Compound & Symmetry & Theory & Result \\
\hline
Ag2CdSnSe2S2 & Fmm2 & r2SCAN+rVV10 & average phonon frequency of the Ag atoms 71 cm-1; average phonon frequency of the Cd atoms 94 cm-1; average phonon frequency of the Sn atoms 141 cm-1; average phonon frequency of the Se atoms 145 cm-1; average phonon frequency of the S atoms 246 cm-1 \\
Ta$_2$Te$_3$ & C2/m & r2SCAN+rVV10 & average phonon frequency of the Ta atoms 124 cm-1; average phonon frequency of the Te atoms 128 cm-1 \\